PBE+D3(BJ) predicts that PbCdTe2 (space group R3m) has an electron effective mass m* of 0.26 m₀.